compound, space group, system, theory, remark, result
CrB-type ZrNi(110), -, 9.4 Å film, DFT-PBE, -, DOS within ~0.2 eV of EF 0.861 states/eV per atom
Al-Cu compound Al2Cu, C2/m, "(100) surface plane, 11.9 Å film", DFT-PBEsol, -, DOS within ~0.2 eV of EF 0.319 states/eV per atom
Ti, P6/mmm, -, DFT-PBEsol, -, DOS within ~0.2 eV of EF 0.983 states/eV per atom; average vF 2.243 10⁵ m/s
Nb2AlC MAX phase, P63/mmc, "(10-10) surface, 8.0 Å film", DFT-PBEsol, -, DOS within ~0.2 eV of EF 0.641 states/eV per atom
O1-cobalt(IV) oxide, -, -, PBE+D3(BJ), -, DOS within ~0.2 eV of EF 0.823 states/eV per atom; average vF 1.546 10⁵ m/s; spin polarization near the Fermi level -61.15 %; highest spin magnetic moment among all atomic sites 0.656 Bohr magnetons
Nb-W compound NbW, Cmmm, -, DFT-PBEsol, -, DOS within ~0.2 eV of EF 0.611 states/eV per atom; average vF 7.639 10⁵ m/s
hafnium vanadium silicide (HfVSi), P4/nmm, "(100) surface plane, 9.1 Å film", DFT-PBEsol, -, DOS within ~0.2 eV of EF 0.855 states/eV per atom
Ti4CN3(010), C2/m, 7.5 Å film, DFT-r2SCAN, -, DOS within ~0.2 eV of EF 0.390 states/eV per atom
tantalum monocarbide (TaC), -, "(11-20)-oriented film, about 8 Å thick, with V for the outermost Ta", DFT-PBEsol, doubtful, DOS within ~0.2 eV of EF 0.401 states/eV per atom
NiSi2, Fm-3m, "(110) surface, 3.8 Å film", DFT-PBE, doubtful, DOS within ~0.2 eV of EF 0.298 states/eV per atom
Fe-Pt-Ni compound FePtNi, P3m1, "(11-20) surface plane, 6.6 Å film", DFT-PBEsol, -, DOS within ~0.2 eV of EF 0.957 states/eV per atom; spin polarization near the Fermi level -47.58 %; highest spin magnetic moment among all atomic sites 3.016 Bohr magnetons
cobalt nickel silicide (Co2NiSi6), Immm, -, DFT-PBE, -, DOS within ~0.2 eV of EF 0.244 states/eV per atom